DFT results

HSE06 predicts that a neutral N-site vacancy (site 2 of 4) in Ti3V2CN4 [I4mm, no. 107] (cell size N_atoms = 50) has an electronic DOS in a window of about ±0.4 eV centered on the Fermi energy of 0.325 states/eV per atom.
rVV10 predicts that HfTaSeTeS2 [Pm, no. 6] has an electronic DOS in a window of about ±0.4 eV centered on the Fermi energy of 0.446 states/eV per atom and an E_mix (ref. HfTaSeTe3 and HfTaSeS3, both Pm) of 19.34 meV per atom.
r²SCAN gives a neutral Al vacancy (site 5 of 9) in Pt4NiCuAl9 [P1] (45-atom cell) an electronic DOS in a window of about ±0.4 eV centered on the Fermi energy of 0.453 states/eV per atom.
MS-B86bl gives Nb2Mo2S3Se5 [Cm, no. 8] an electronic DOS in a window of about ±0.4 eV centered on the Fermi energy of 0.344 states/eV per atom.
PBEsol predicts that Co4Pd3Mn2 [C2/m, no. 12] has an electronic DOS in a window of about ±0.4 eV centered on the Fermi energy of 1.174 states/eV per atom, a spin polarization near E_F of -30.02 % and a maximum local spin moment of 3.331 μ_B.
PBEsol gives a Pb dopant on an In site in Zr5In [P-62m, no. 189] (substituted fraction x = 1/6) an electronic DOS in a window of about ±0.4 eV centered on the Fermi energy of 1.051 states/eV per atom.
r2SCAN+rVV10 predicts that Pt3Cu2Al10 [I4/mmm] has an electronic DOS in a window of about ±0.4 eV centered on the Fermi energy of 0.344 states/eV per atom.
LDA predicts that a neutral In-site vacancy (8-fold site) in Y3In4 [R-3, no. 148] (cell size N_atoms = 28) has an electronic DOS in a window of about ±0.4 eV centered on the Fermi energy of 0.714 states/eV per atom.
vdW-DF2 gives WSnS2Te2 [P1, no. 1] an electronic DOS in a window of about ±0.4 eV centered on the Fermi energy of 0.358 states/eV per atom.
r²SCAN gives a Nb dopant on a Ta site (site 1 of 3) in Ti5Ta5W2 [C2/m, no. 12] (substituted fraction x = 1/15) an electronic DOS in a window of about ±0.4 eV centered on the Fermi energy of 1.271 states/eV per atom.
optB88-vdW gives a neutral Ga vacancy (site 1 of 3) in Y2RuNi3Ga4 [P-4m2] (30-atom cell) an electronic DOS in a window of about ±0.4 eV centered on the Fermi energy of 0.617 states/eV per atom.
HLE17 gives a neutral Cs-site vacancy in CsCu4S3 [P4/mmm, no. 123] (cell size N_atoms = 32) an electronic DOS in a window of about ±0.4 eV centered on the Fermi energy of 0.596 states/eV per atom.
AM05 gives Sc2Rh6B [Fm-3m, no. 225] an electronic DOS in a window of about ±0.4 eV centered on the Fermi energy of 0.742 states/eV per atom.
MS-B86bl predicts that a Zn dopant on a Si site in ZrNi2Si2 [I4/mmm, no. 139] (substituted fraction x = 1/10) has an electronic DOS in a window of about ±0.4 eV centered on the Fermi energy of 0.632 states/eV per atom.
r2SCAN-L predicts that an O dopant on a C site (site 1 of 6) in TiHf4NbC6 [P3m1, no. 156] (substituted fraction x = 1/24) has an electronic DOS in a window of about ±0.4 eV centered on the Fermi energy of 0.199 states/eV per atom.
HSE06 predicts that YOs3B2 [P6/mmm] has an electronic DOS in a window of about ±0.4 eV centered on the Fermi energy of 0.484 states/eV per atom.